Computed values

Calculations on the (01-12) face of intermetallic TiTaFe6 (space group R-3m) with DFT (r2SCAN) yield an E_surf of 2.69 J m⁻².
With DFT (r2SCAN), we obtain for the (021) surface of Nb5V2N8 (space group Cmcm) an E_surf of 2.11 J m⁻².